With DFT-r2SCAN, we obtain for Nb11Pt5 in I-42m a heat of formation of -0.49 eV/atom.